Na2CaHfTe4 in P2/m, +2% biaxial strain in the (010) plane, other dimensions held by DD-PBE0 -> theoretical energy gap 1.0 eV
trigonal ordered WSe$_{0.25}$Te$_{1.75}$ in P3m1, No. 156 by DFT (LDA) -> CBM effective mass 0.49 m0
BaSrLi2S2F2 in P4mm by vdW-DF2 -> cell volume per atom 20 Å³ per atom
stannite-type copper zinc germanium selenide, biaxially strained by +0.75% in the (110) plane by DFT-PBEsol -> E$_{strained}$ − E$_{unstrained}$ 0.874 meV atom⁻¹, mean in-plane stress (negative in compression) 0.880 GPa
La2RhNiB2N2 in P-4m2 by BLYP -> enthalpy of formation -1.0 eV per atom
monoclinic C$_{7}$H$_{6}$N$_{2}$ in P2$_{1}$, No. 4 by DFT (r2SCAN) -> theoretical energy gap 3.6 eV
monoclinic Al$_{2}$Zn$_{2}$Ti$_{2}$Hf in Cm, No. 8, Cm-ordered, unlike-pair fraction 50% by r2SCAN+SOC -> theoretical energy gap 0.0 eV
GaTa$_{2}$C MAX phase, +2.25% strain applied along the [1-100] axis by r2SCAN+rVV10 -> density of states N(E) averaged over approximately E$_{F}$ ± 0.2 eV 0.384 states/eV per atom
hexagonal Co$_{4}$BaO$_{7}$ in P6$_{3}$/m, No. 176 by DFT (r2SCAN) (remark: not the ground state) -> ρ 5.580 g/cm³, mean distance to the closest neighbouring atom 1.943 Å, unit-cell edge length a 4.939 Å, c 13.66 Å, average distance from the Co site to its first coordination shell 1.880 Å
cubic UMgBa$_{2}$O$_{6}$ in Fm-3m, No. 225 by DFT-PBEsol -> ε(0) 21
La2Co4InGa3 in P-4m2 by vdW-DF2 -> density of states N(E) averaged over approximately E$_{F}$ ± 0.2 eV 0.671 states/eV per atom
hexagonal Bi$_{2}$FeNb$_{6}$ in P-62m, No. 189, biaxially strained by -4.5% in the (11-20) plane by DFT-PBEsol -> density of states N(E) averaged over approximately E$_{F}$ ± 0.2 eV 0.849 states/eV per atom, E$_{strained}$ − E$_{unstrained}$ 48.29 meV atom⁻¹, mean in-plane stress (negative in compression) -9.148 GPa
monoclinic ordered MgTe$_{0.375}$Se$_{0.625}$ in Cm, No. 8 by SOGGA -> theoretical energy gap 1.6 eV
Ca3SnF2 in Cmcm, at 1 GPa by DFT-PBEsol -> theoretical energy gap 1.0 eV
monoclinic AuSrO$_{2}$ in C2/m, No. 12, -0.5% strain applied along the [010] axis by DFT-PBEsol -> CBM effective mass 0.49 m0
orthorhombic scandium disilicide (ScSi$_{2}$) in Cmcm, No. 63 by vdW-DF3-opt2 -> density of states N(E) averaged over approximately E$_{F}$ ± 0.2 eV 0.389 states/eV per atom